DFT results

CoCr₂ (I4/mmm), Cr_{Co}⁰, Co-rich limit, 27-atom supercell by DFT (r2SCAN) => defect formation energy 0.57 eV
ordered PtS₁.₅Se₀.₅ (P3m1), Cuᵢ⁰, 36-atom cell, chemical potentials of the pure elements by rVV10 => defect formation energy 1.19 eV
NbTi₅CN₅ (P3m1), Va_{C}⁰, 48-atom cell, chemical potentials of the pure elements by DFT-PBEsol => defect formation energy 1.13 eV
SnGe₃SeTe₃ (Cm), Te_{Se}⁰, 48-atom cell, chemical potentials of the pure elements by DFT (r2SCAN) => defect formation energy 0.23 eV
MoSeTe (P6₃mc), Va_{Mo}⁰, 24-atom cell, chemical potentials of the pure elements by rev-vdW-DF2 => defect formation energy 3.68 eV
Zr4N3 (R3m), neutral N vacancy (site 3 of 3), 28-atom cell, Zr-rich by DFT-PBEsol => defect formation energy -0.46 eV
AlPtCoTi (I4̄m2), Va_{Pt}⁰, 32-atom cell, chemical potentials of the pure elements by AM05 (remark: doubtful: it includes the strain energy of another functional's geometry) => defect formation energy 2.92 eV
ordered ZrS₁.₅Te₀.₅ (C2/m), Va_{Te}⁰, 36-atom cell, chemical potentials of the pure elements by DFT (r2SCAN) (remark: doubtful: it includes the strain energy of another functional's geometry) => defect formation energy 2.25 eV
Co₇Ta (Fm3̄m), Va_{Ta}⁰, Ta-rich limit, 32-atom supercell by r2SCAN+rVV10 => defect formation energy 1.57 eV
Cs2SeF2Cl4 (I4/mmm), neutral Cl interstitial, 36-atom cell, from the pure elements by r2SCAN+D4 (remark: doubtful) => defect formation energy 1.02 eV
orthorhombic Ga2Se3 (Imm2), neutral Se vacancy (3-fold site), 45-atom cell, Se-rich by r2SCAN+D3(BJ)-ATM (remark: doubtful: it includes the strain energy of another functional's geometry) => defect formation energy 3.28 eV
HgCd₂MgS₄ (Pm), Mg_{Cd}⁰ (site 1 of 2), 32-atom cell, chemical potentials of the pure elements by DFT-PBEsol => defect formation energy -1.56 eV
Ag₅Pd₆Mg (C2/m), Va_{Pd}⁰ (next to 7 Ag, 1 Mg and 4 Pd), 36-atom cell, chemical potentials of the pure elements by DFT-PBEsol => defect formation energy 1.27 eV
Mo₂HfN₃ (P6₃22), Va_{Mo}⁰ (site 2 of 2), 36-atom cell, chemical potentials of the pure elements by DFT (r2SCAN) => defect formation energy 0.37 eV
La5Y3S8 (R-3m), neutral Y-on-La antisite (site 1 of 3), 32-atom cell, from the pure elements by DFT (r2SCAN) => defect formation energy 0.16 eV
Zr3RuZn2 (P-3m1), neutral Zn-on-Ru antisite, 36-atom cell, from the pure elements by r2SCAN+SOC (remark: doubtful: it includes the strain energy of another functional's geometry) => defect formation energy 0.40 eV
Bi₂CuPd₉ (P4/mmm), Va_{Bi}⁰, 24-atom cell, chemical potentials of the pure elements by DFT-PBEsol => defect formation energy 2.98 eV
Ba3Ca (P4/mmm), neutral Ba vacancy (next to 12 Ba and 2 Ca), 32-atom cell, Ca-rich by DFT-PBEsol => defect formation energy 1.04 eV
Pt₃TiCa₂Si₄ (P4̄m2), Va_{Ca}⁰, 30-atom cell, chemical potentials of the pure elements by SevenNet-0 (machine-learned potential) => defect formation energy 2.89 eV
Y₄C₂Te (P2₁/m), Va_{Y}⁰ (14-fold site), 28-atom cell, chemical potentials of the pure elements by DFT (r2SCAN) => defect formation energy 2.46 eV
GaNi₅Se₈ (I4̄m2), Va_{Ni}⁰ (6-fold site), 28-atom cell, chemical potentials of the pure elements by hybrid DFT (HSE06) (remark: doubtful: it includes the strain energy of another functional's geometry) => defect formation energy 1.69 eV
Ga₂SrO₄ (Ama2), Oᵢ⁰, 42-atom cell, chemical potentials of the pure elements by DFT (r2SCAN) => defect formation energy 1.86 eV
MnMg₃N₃ (Cmcm), Va_{Mg}⁰ (5-fold site), 28-atom cell, chemical potentials of the pure elements by hybrid DFT (HSE06) (remark: doubtful: it includes the strain energy of another functional's geometry) => defect formation energy 3.96 eV
Zr₂HfSe₃Te₃ (P3m1), Va_{Zr}⁰ (next to 3 Se and 3 Te), 36-atom cell, chemical potentials of the pure elements by MS1 (remark: doubtful: it includes the strain energy of another functional's geometry) => defect formation energy 4.74 eV
Ba2V2O5 (P4/mmm), neutral Ba vacancy (12-fold site), 36-atom cell, from the pure elements by DFT-PBEsol (remark: doubtful: the cells may be in different spin or electronic states, so their differences needn't come from the stated change) => defect formation energy 4.07 eV
Pd₃ZrGe₃Si (Pm), Va_{Zr}⁰, 32-atom cell, chemical potentials of the pure elements by optB88-vdW (remark: doubtful: it includes the strain energy of another functional's geometry) => defect formation energy 1.47 eV
Sn₃Au₆Pd₇ (P4/mmm), Va_{Sn}⁰ (next to 4 Au and 8 Pd), 32-atom cell, chemical potentials of the pure elements by PET-OMat-S (machine-learned potential) => defect formation energy 2.04 eV
ordered PbSe₀.₇₅Te₀.₂₅ (C2/m), Te_{Pb}⁰ (site 1 of 5), 32-atom cell, chemical potentials of the pure elements by DFT-PBEsol => defect formation energy 1.81 eV
Heusler GaCo₂Hf, Hf_{Ga}⁰, 32-atom cell, chemical potentials of the pure elements by PET-OMat-S (machine-learned potential) => defect formation energy 0.70 eV
Ni₄PdSc (F4̄3m), Ni_{Pd}⁰, 24-atom cell, chemical potentials of the pure elements by DFT (r2SCAN) => defect formation energy 0.88 eV
V₂HfSrO₈ (P1̄), Va_{O}⁰ (site 2 of 3), 36-atom cell, chemical potentials of the pure elements by DFT (r2SCAN) => defect formation energy 4.92 eV
TiMo2TaSi4 (Pmm2), neutral Mo-on-Ti antisite, 32-atom cell, from the pure elements by DFT-PBEsol => defect formation energy 0.97 eV